tetragonal ZrIr5Te2 (I4/mmm)
functional: PBE
magnetization M: 0.00 μB/atom

orthorhombic Y2CuO4 (Cmce)
functional: r2SCAN
magnetization M: 0.00 μB/atom